RhZn₂F₈ (C2/m); hybrid DFT (HSE06); largest magnitude of the magnetisation integrated over one Rh-centred atomic sphere 0.61 μ_B